DFT results

Compound  Case  Functional  Remark  in-plane electric polarisation (P_2D) [pC/m]  Z_eff per metal atom over its polar displacement [e]
single layer of SnS-type GeSe  +2% uniaxial zigzag strain, no in-plane Poisson relaxation, optimization started from the polar phase  HSE06 on r2SCAN+rVV10 geometries  not checked against measurements  469  4.4
single layer of SnS-type SnS  armchair strain: +2%, zigzag axis: fixed, ions relaxed, initial structure: polar  HSE06 on r2SCAN+rVV10 geometries  not checked against measurements  364  4.2
an SnS-type monolayer of SnTe  at +4% biaxial strain, relaxed from a polar start  HSE06 on r2SCAN+rVV10 geometries  not checked against measurements  283  4.9